HSE06 ΔSCF run on model 3 of the SiO2/Si(001) interface, Si atom (bonded to 1 O at 1.64 Å and 3 Si at 2.33 to 2.35 Å; 2.9 Å from the defect's centre; 2.4 Å into the Si from the interface) at a regular Si-Si bond with added F (charge -1; 0.4 Å into the Si from the interface) in a stack (remark: atoms' shifts narrowly missed their lab check; one small model of the interface; the passivant doesn't stay bonded at the defect; the named bond stays whole, and another breaks; the frozen core made Si's shifts 12% too large in test molecules) finished: Si 2p BE shift (zero at the mean line inside defect-free Si) = 0.20 eV